Calculated properties

strontium dioxide (space group No. 15) by r²SCAN → incompressibility 68 GPa
Mn3S4Se2 (space group No. 156) by r2SCAN+rVV10 → mean atomic volume 19.2 Å³ per atom
barium cuprate (space group No. 152) by r²SCAN → C11 123 GPa, C12 71.4 GPa, C13 68.3 GPa, C33 129 GPa, C44 27.6 GPa, C14 -6.4 GPa
intermetallic VCrPt6 (space group No. 187) by r²SCAN → spontaneous magnetization 0.11 T, spin polarization at EF 28 %